trigonal Hf₂Ir₂Sn (P3m1) was studied in DFT-PBE, where its density equals 14.28 g/cm³, its energy relative to competing phases equals -17 meV per atom and its cohesive energy equals 6.94 eV atom⁻¹.